Q: What does r²SCANh give for Cu<sub>14</sub>In<sub>6</sub>Ga<sub>7</sub>IrO<sub>28</sub> (P-3)?
A: The calculated SOC-corrected band gap is 1.56 eV, the density ρ is 6.66 g/cm³ and the E<sub>compound</sub> − E<sub>competing</sub> phases is 65 meV per atom.

Q: What does revTPSS give for IrPtZn<sub>2</sub> (P4/mmm)?
A: The magnetic moment is 0.0 μ_B/atom.

Q: What does DFT (r2SCAN) give for Hf<sub>3</sub>C<sub>2</sub>O<sub>2</sub> (R-3m)?
A: The calculated E<sub>g</sub> is 0.0 eV.

Q: What does hybrid DFT (HSE06) give for Y2AlThN4H (I4/mcm)?
A: The calculated E<sub>g</sub>^dir is 3.22 eV and the calculated SOC-corrected band gap is 3.02 eV.

Q: What does DFT (r2SCAN) give for CaYCuAs2 (P63mc)?
A: The magnetic moment is 0.0 μ_B/atom.

Task: estimate the DFT (r2SCAN) result for Ni5Pt3O12 (P1).
Answer: average volume per atom 10 Å3/atom

Measurements on Li2Te (Fm-3m) find a density of 3.39 g/cm³ (fluorite, X-ray) and a cohesive energy of 2.97 eV per atom (heats of formation).
Q: What does r²SCAN+rVV10 give for antifluorite lithium telluride?
A: The density ρ is 3.45 g/cm³, the E<sub>compound</sub> − E<sub>competing</sub> phases is -243 meV per atom and the E<sub>coh</sub> per atom is 3.09 eV atom⁻¹.

Task: estimate the HSEsol result for Mg<sub>11</sub>Cd<sub>6</sub>SnSe<sub>6</sub>S<sub>12</sub> (P1).
Answer: average volume per atom 24 Å3/atom

Task: estimate the r²SCAN+rVV10 result for interstitial H in SiB31P32 (R3m).
Answer: binding energy of a single interstitial H atom -0.73 eV and volume occupied by a single inserted H atom 4.1 Å^3

Task: estimate the r²SCAN+rVV10 result for BaAg<sub>2</sub>SiTe<sub>4</sub> (I-42m).
Answer: calculated E<sub>g</sub>^dir 0.24 eV

Q: What does DFT (r2SCAN) give for ordered Sn<sub>0.75</sub>Ge<sub>0.25</sub>O<sub>2</sub> (P2)?
A: The average volume per atom is 11 Å3/atom.

Q: What does RPBE give for the (001) surface of Fe2Zn (C2/m)?
A: The energy of carbon adsorption with the revised Perdew–Burke–Ernzerhof (RPBE) functional is 4.12 eV, the energy of oxygen adsorption with the revised Perdew–Burke–Ernzerhof (RPBE) functional is 0.88 eV and the RPBE adsorption energy difference E<sub>ads</sub>(C) − E<sub>ads</sub>(O) is 3.25 eV.